DFT results

| Crystal | System | Theory | Remark | Result |
|---|---|---|---|---|
| the gas-phase ion-pair formation e⁻ + Rh(hfac)(CO)2 → Rh(CO)2⁺ + hfac⁻ + e⁻ | hfac: hexafluoroacetylacetonato | r²SCAN-D4//ωB97X-D3(BJ) | not checked against measurements; a ground state's spin is unsure | thermodynamic energy threshold E$_{thr}$ at 0 K 8.48 eV |
| the gas-phase dissociative electron attachment e⁻ + ZrHCl → ZrCl + H⁻ | - | PBE0-D3(BJ)//ωB97X-D3(BJ) | not checked against measurements; a ground state's spin is unsure | thermodynamic energy threshold E$_{thr}$ at 0 K 2.37 eV |
| wurtzite zinc(II) oxide | nearest-neighbor Va$_{O}$–Va$_{O}$ pair, global-minimum configuration found for each charge state | r²SCAN | the pair may not be bound; not checked against measurements | V$_{rel}$ (q = 0) -18.2 Å^3; strain derivative of the formation energy in charge state 0 under tensile biaxial strain in the (001) plane 200 meV/%; dE_f/dε for uniaxial stress ∥ [100] (ε > 0 in tension, q = 0, min. over orientations) 49 meV/%; dE_f/dε for uniaxial stress ∥ [100] (ε > 0 in tension, q = 0, max. over orientations) 55 meV/% |
| cubic rocksalt (B1) Ga$_{0.75}$Sc$_{0.25}$N with 4.17% yttrium substitution on the cation sublattice | fully relaxed, single Ga$_{34}$Sc$_{12}$Y$_{2}$N$_{48}$ SQS | HSE06 on r²SCAN+rVV10 geometries | not checked against measurements | VBM position with the wurtzite VBM as zero, anion-aligned 0.60 eV; conduction-band offset relative to the wurtzite phase, aligned at the anions -0.46 eV |
| loss of Cl⁻ from gaseous ScCl$_{3}$⁻ to give ScCl$_{2}$ | - | ωB97M-V//ωB97X-D3(BJ) | not checked against measurements; unsure, as CCSD(T) disagrees | reaction energy for dissociation at 0 K 3.43 eV |
| zincblende GeSi | Zn$_{i}$ center | DD-RSH-CAM | a lower state may be missing; a further charge may be stable; this method missed its lab check | lower limit of the stable charge states 0.00 e |
| reaction AsHF$_{2}$(g) → AsHF(g) + F(g) | - | B2GP-PLYP-D3(BJ)//ωB97X-D3(BJ) | not checked against measurements | D_0 4.59 eV |
| Zn-Hf co-doped wurtzite Al$_{0.67}$Sc$_{0.33}$N with 8.33% Zn and 8.33% Hf on the cation sites | zero stress, single Al$_{24}$Sc$_{16}$Hf$_{4}$Zn$_{4}$N$_{48}$ SQS, monodomain state | r²SCAN | not checked against measurements | elastic stiffness coefficient c11 (Voigt notation) 284 GPa; elastic stiffness coefficient c12 (Voigt notation) 149 GPa; elastic stiffness coefficient c13 (Voigt notation) 133 GPa; elastic stiffness coefficient c33 (Voigt notation) 168 GPa; elastic stiffness coefficient c44 (Voigt notation) 97 GPa |
| HfF$_{4}$(100) slab | ligand transfer F* + BBr3 → Br* + BFBr2, which hands Br to a top Hf atom (originally bonded to 6 F), lateral cell area of 1.52 nm² | r²SCAN+rVV10 | - | q$_{Bader}$(Hf, reacting atom) at the TS 2.90 e; q$_{Bader}$(F, reacting atom) at the TS -0.73 e; q$_{Bader}$(B, reacting atom) at the TS 1.72 e; q$_{Bader}$(Br, reacting atom) at the TS -0.51 e |
| a-Al$_{2}$O$_{3}$ (7.2 OH/nm²) | reaction [C6H5S]* + MoCl5 → Cl* + [C6H5S]MoCl4 at a full inhibitor layer of benzenethiol (bound by PhSH + OH* → C6H5S* + H2O; 2.7 per nm²), 10 Pa gas pressure, 1.11 nm² cell | transition-state theory on optB88-vdW//r²SCAN+rVV10 | not checked against measurements; a higher saddle may lie on the way; a lower path may exist; from a constrained structure, not a true saddle; in the adsorbed product the ligand only bridges to the surface; one patch of a glass that a learned potential made; the slab has a lower form; the top may be a constrained point on the way into the layer; with estimated vibrations | common logarithm of the net per-site reaction rate in s⁻¹ at 250 °C, competition from other reactions ignored 4.0; common logarithm of the net per-site reaction rate in s⁻¹ at 400 °C, competition from other reactions ignored 3.9; common logarithm of the net per-site reaction rate in s⁻¹ at 550 °C, competition from other reactions ignored 3.3 |
| methylated amorphous SiO2 (a model of SiOCH), with 2.8 Si-CH3 and 1.4 OH per nm², carrying the product of O-H* + Ru(cymene)(chd) → O-Ru(cymene)(chd·H)* | reaction Ru(cymene)(chd·H)* + H2 → RuH(cymene)* + chd·H2, 10 Pa gas pressure, 1.45 nm² cell | transition-state theory on optB88-vdW//r²SCAN+rVV10 | not checked against measurements; a higher saddle may lie on the way; a lower path may exist; one patch of a glass that a learned potential made; the slab may have a lower form | common logarithm of the net per-site reaction rate in s⁻¹ at 150 °C, competition from other reactions ignored -4.2; common logarithm of the net per-site reaction rate in s⁻¹ at 250 °C, competition from other reactions ignored -2.7; common logarithm of the net per-site reaction rate in s⁻¹ at 350 °C, competition from other reactions ignored -1.6; common logarithm of the net per-site reaction rate in s⁻¹ at 450 °C, competition from other reactions ignored -0.9 |
| a-InGaZnO$_{4}$ at a low density of 4.75 g/cm³ | O atom (bonded to 2 Ga and 1 Zn; 2.40 Å from the defect) at interstitial H (charge +1; as a hydroxyl; nearest metals Ga at 2.5 Å, In at 2.8 Å, In at 2.9 Å, In at 3.0 Å and In at 3.0 Å) | LAK on r²SCAN geometries | such values missed their lab check; a learned potential made the glass; includes a lasting rearrangement of the glass | ¹⁷O C_Q 5.00 MHz |